DFT results

Within HISS, Al on Si's site next to interstitial C in diamond cubic Si (Fd-3m) (net spin 0 μB at charge +1 and 1 μB at charge 0, in a metastable form at charge 0) (remark: it has rearranged away from the named sites; the same atoms are lower as another defect; such values missed their lab check) is found to have an emission width at 0 K (electron capture at charge +1) of 0.10 eV and an emission width at 0 K (hole capture at charge 0) of 0.09 eV.
Cu on Si's site in zinc-blende SiGe (F-43m) (an ordered alloy, net spin 1 μB at charge 0 and 0 μB at charge -1) was studied in HISS (remark: the spin is unsure; a lower electronic state was found; such values missed their lab check), where its emission width at 0 K (hole capture at charge -1) equals 0.07 eV.
An interstitial N atom (N_i) in cubic diamond (C) (overall spin moment 1 μB when the defect charge is 0, 0 μB when it is -1) was studied in HSE06 hybrid DFT (remark: such values missed their lab check), where its emission width at 0 K (electron capture at charge 0) equals 0.17 eV and its emission width at 0 K (hole capture at charge -1) equals 0.17 eV.
Within DD-r2SCAN, N on S's site in 2H-WS2 (P63/mmc) (net spin 1 μB at charge 0 and 0 μB at charge -1) (remark: depends on the cell's size; such values missed their lab check) is found to have an emission width at 0 K (electron capture at charge 0) of 0.05 eV and an emission width at 0 K (hole capture at charge -1) of 0.04 eV.